{"compound": "a-HfO2 (6.7 OH/nm²)", "system": "tetrakis(dimethylamido)hafnium adsorbed on a full inhibitor layer of isopropanol (bound by iPrOH + OH* → C3H7O* + H2O; 5.0 per nm²), less one molecule per cell,, 1.19 nm² cell, gas at 10 Pa", "method": "transition-state theory on ωB97M-V//r²SCAN+rVV10", "remark": "not checked against measurements; one patch of a glass that a learned potential made; with estimated vibrations", "log10 of the equilibrium fractional coverage by the intact molecule, ignoring reactions (250 °C)": -8.3}
{"compound": "bare Ru(0001) slab", "system": "reaction CCTBA → C12H9Co2O6* + H* (by C-H scission; CCTBA = dicobalt hexacarbonyl tert-butylacetylene) at a full inhibitor layer of butanethiol (bound by BuSH → C4H9S* + ½ H2; 5.7 per nm²), 1.57 nm² cell, gas at 10 Pa", "method": "transition-state theory on optB88-vdW//r²SCAN+rVV10", "remark": "not checked against measurements; a surface atom is drawn up, over an unknown barrier; from a constrained structure, not a true saddle; with estimated vibrations", "log10 of the rate constant of the reaction from the adsorbed state in s⁻¹ (250 °C)": -49.4}
{"compound": "bare W(110)", "system": "reaction MoO2(acac)2 → C10H13MoO6* + H* (by C-H scission; MoO2(acac)2 = bis(acetylacetonato)dioxomolybdenum) at a full inhibitor layer of aniline (bound by aniline → C6H6N* + ½ H2; 2.7 per nm²), 1.48 nm² cell, gas at 10 Pa", "method": "transition-state theory on r²SCAN+rVV10", "remark": "not checked against measurements; with estimated vibrations", "log10 of the prefactor of the reaction from the adsorbed state in s⁻¹ (250 °C)": 13.1, "log10 of the rate constant of the reaction from the adsorbed state in s⁻¹ (250 °C)": -11.9}
{"compound": "bare TiN(100)", "system": "inhibitor layer of phenol (bound by phenol → C6H5O* + ½ H2), 1.78 nm² cell", "method": "rev-vdW-DF2//r²SCAN+rVV10", "remark": "r2SCAN+rVV10 missed its lab check on layers' densities and losses; its electronic state is in doubt", "reaction energy per added molecule (from 0 to 0.6 per nm²) [eV]": -1.63}
{"compound": "a-SiO2 (4.1 OH/nm²)", "system": "H2O adsorbed on a full inhibitor layer of (dimethylamino)dimethyl(octyl)silane (bound by SiMe2(nOct)(NMe2) + H* → SiC10H23* + C2H7N; 2.8 per nm²), 1.45 nm² cell, gas at 10 Pa", "method": "transition-state theory on HSE06-D3(BJ)//r²SCAN+rVV10", "remark": "r2SCAN+rVV10 missed its lab check on layers' densities and losses; one patch of a glass that a learned potential made; the reference surface relaxed to a lower form; the slab has a lower form", "log10 of the equilibrium fractional coverage by the intact molecule, ignoring reactions (250 °C)": -8.3}
{"compound": "bare Cu(110) slab", "system": "reaction Hf(NMe2)4 → C8H23HfN4* + H* (by C-H scission; Hf(NMe2)4 = tetrakis(dimethylamido)hafnium) at a full inhibitor layer of aniline (bound by aniline → C6H6N* + ½ H2; 3.7 per nm²), 1.08 nm² cell, gas at 10 Pa", "method": "transition-state theory on optB88-vdW//r²SCAN+rVV10", "remark": "not checked against measurements; assumes that the H is carried off; with estimated vibrations", "log10 of the net rate per site in s⁻¹, ignoring competing reactions (150 °C)": -9.3, "log10 of the net rate per site in s⁻¹, ignoring competing reactions (250 °C)": -8.6, "log10 of the net rate per site in s⁻¹, ignoring competing reactions (350 °C)": -8.0}